Simulation summary

crystal & system & functional & remark & result \\
\hline
the aqueous cleavage of the Si-O bond of Si(OH)3-OH by OH⁻ with N(CH3)4⁺ & 3 further explicit waters, etchant at 1 mol/L, its parts already together, associative path & ωB97M-V/SMD//B3LYP-D4 & this method missed its lab check & electronic complexation energy (reactant complex minus separated reactants) -90.2 kJ/mol; E$_{el}$(TS1, Si-O formation) − E$_{el}$(separated reactants) -39.3 kJ/mol; ΔE$_{elec}$ of the intermediate (adduct) vs. separated reactants -72.8 kJ/mol; electronic energy of the second transition state (Si–O bond breaking) with respect to the isolated reactants -40.4 kJ/mol; ΔE$_{elec}$ of the product complex vs. separated reactants -86.2 kJ/mol \\
hydrolysis of the Ge-Ge bond in Ge(OH)F$_{2}$-GeH$_{3}$ (a cluster model of germanium) in aqueous solution & 3 additional explicit water molecules, pure water, associative mechanism & ωB97M-V/SMD//B3LYP-D4 & this method missed its lab check & electronic complexation energy (reactant complex minus separated reactants) -32.1 kJ/mol; electronic energy of the first transition state (Ge–O bond formation with hydrogen transfer) with respect to the isolated reactants 0.4 kJ/mol; electronic energy of the first intermediate (adduct) relative to the separated reactants -28.2 kJ/mol; electronic energy at the second saddle point (breaking Ge···Ge bond) with the separated reactants taken as zero 132.2 kJ/mol; electronic energy of the second intermediate (bond cleaved, new group on the central atom) relative to the separated reactants 135.2 kJ/mol; electronic energy ΔE of the third TS (transfer of H) measured from the isolated reactants 138.0 kJ/mol \\
aqueous F⁻-assisted H$_{2}$O$_{2}$ oxidation of the Si-H bond of Si(GeH$_{3}$)$_{3}$-H, a cluster model for SiGe & 3 extra explicit H2O, preassociated etchant at 1 mol/L, multistep oxidation & ωB97M-V/SMD//B3LYP-D4 & this method missed its lab check & electronic complexation energy (reactant complex minus separated reactants) -27.0 kJ/mol; E$_{el}$(TS1, Si-F formation) − E$_{el}$(separated reactants) 4.9 kJ/mol; ΔE$_{elec}$ of the intermediate (adduct) vs. separated reactants -4.2 kJ/mol; ZPE-uncorrected electronic energy of TS2 relative to separated reactants, H-O forming, Si-H and O-O breaking plus H transfer 86.4 kJ/mol; ΔE$_{elec}$ of the product complex vs. separated reactants -439.9 kJ/mol \\
aqueous-phase reaction of HF$_{2}$⁻ with SiH$_{2}$(SiH$_{3}$)-SiH$_{3}$ (Si cluster model) that breaks the Si-Si bond & 4 extra explicit H2O, [etchant] = 1 M, associative pathway & ωB97M-V/SMD//B3LYP-D4 & this method missed its lab check & electronic complexation energy (reactant complex minus separated reactants) -16.3 kJ/mol; relative electronic energy of TS1 (Si–F formation and 2 H transfers, separated reactants taken as zero) 16.1 kJ/mol; ΔE$_{elec}$ of the intermediate (adduct) vs. separated reactants 8.2 kJ/mol; E$_{el}$(TS2) − E$_{el}$(separated reactants) for Si-Si cleavage and 2 H transfers 60.9 kJ/mol; ΔE$_{elec}$ of the product complex vs. separated reactants -111.6 kJ/mol \\
SiH(OH)-Si bond along an edge of a ten-atom silicon cage with H caps, as on Si(100), under aqueous peracetic acid/HF oxidation & 3 extra explicit H2O, preassociated etchant at 1 mol/L, multistep oxidation & ωB97M-V/SMD//B3LYP-D4 & this method missed its lab check & electronic complexation energy (reactant complex minus separated reactants) -42.4 kJ/mol; electronic energy of the first transition state (Si–O bond formation with hydrogen transfer) with respect to the isolated reactants 12.5 kJ/mol; ΔE$_{elec}$ of the intermediate (adduct) vs. separated reactants 0.1 kJ/mol; electronic energy of the second transition state relative to the separated reactants (Si-O forms, Si-Si breaks and O-O breaks) 15.2 kJ/mol; ΔE$_{elec}$ of the product complex vs. separated reactants -557.2 kJ/mol \\
cleavage of the Si–N bond by aqueous F⁻ in the SiF$_{3}$-NHBH$_{2}$ cluster model of SiBN & 3 extra explicit H2O, [etchant] = 1 M, associative pathway & ωB97M-V/SMD//B3LYP-D4 & this method missed its lab check & electronic complexation energy (reactant complex minus separated reactants) -35.0 kJ/mol; electronic energy of the first intermediate (adduct) relative to the separated reactants -103.6 kJ/mol; relative electronic energy of TS2 (Si–O bond forming, separated reactants = 0) -80.9 kJ/mol; electronic energy of the adduct intermediate IM2 with respect to the separated reactants -99.5 kJ/mol; ΔE(TS3) from separated reactants, Si–N cleaving with 3 H transfers -29.8 kJ/mol; ΔE$_{elec}$ of the product complex vs. separated reactants -145.8 kJ/mol \\
aqueous SiF$_{3}$-C(SiH$_{3}$)$_{3}$ + HF$_{2}$⁻ reaction (Si-C bond broken, SiC or SiCO cluster model) & 3 extra explicit H2O, [etchant] = 1 M, associative pathway & ωB97M-V/SMD//B3LYP-D4 & this method missed its lab check & electronic complexation energy (reactant complex minus separated reactants) -17.2 kJ/mol; electronic energy of the first intermediate (adduct) relative to the separated reactants -72.9 kJ/mol; TS2 electronic energy relative to the reactant asymptote, Si-F formation with H transfer -63.0 kJ/mol; electronic energy of the adduct intermediate IM2 with respect to the separated reactants -87.6 kJ/mol; relative electronic energy of intermediate 3 (bond cleaved, new group bound to the central atom) vs. separated reactants 5.5 kJ/mol; E(TS4) − E(separated reactants), 2 H transfers 4.3 kJ/mol \\
aqueous oxidation of the Si-Si bond of SiH(OSiH3)(SiH3)-SiH3 (a cluster model of silicon's native oxide) by peracetic acid with HF & 3 extra explicit H2O, preassociated etchant at 1 mol/L, multistep oxidation & ωB97M-V/SMD//B3LYP-D4 & this method missed its lab check & electronic complexation energy (reactant complex minus separated reactants) -24.7 kJ/mol; relative electronic energy of TS1 (Si–O formation and 3 H transfers, separated reactants taken as zero) 25.6 kJ/mol; ΔE$_{elec}$ of the intermediate (adduct) vs. separated reactants 12.5 kJ/mol; electronic energy of the second transition state relative to the separated reactants, Si-O forms, Si-Si breaks, O-O breaks and H transfer 31.2 kJ/mol; ΔE$_{elec}$ of the product complex vs. separated reactants -573.9 kJ/mol \\